Simulation summary

## rhombohedral Ge4Si3C in R3m
PBEsol results
lattice constant a: 3.753 Å
lattice constant c: 37.34 Å

## TaNbP2 in Pc
PBE+rVV10L results
remark: doubtful: it includes the strain energy of another functional's geometry
energy of mixing from NbP and TaP in the I41md structure: -1.842 meV/atom

## orthorhombic HfTiO4 in P21212
HSEsol results
calculated smallest direct gap: 4.325 eV

## cubic CaHF in F-43m, La on the Ca site, 1 in 8
r2SCAN results
remark: doubtful: it includes the strain energy of another functional's geometry
substitution energy: 1.39 eV

## (11-20) rhombohedral GaAlSb2 surface in R3m, 13.0 Å film
HSE06@PBE results
ionization potential: 4.92 eV

## (11-20) rhombohedral PdCoOSe surface in R3m, 7.9 Å film
PBE results
work function: 4.97 eV

## (010) monoclinic In2AlP2As surface in Cm, 6.2 Å film
PBE+D3 results
remark: doubtful: it includes the strain energy of another functional's geometry
surface energy: 0.86 J/m²

## (110) monoclinic In2Ge2O7 surface, 15.9 Å film
SevenNet-l3i5 (machine-learned potential) results
surface energy: 0.76 J/m²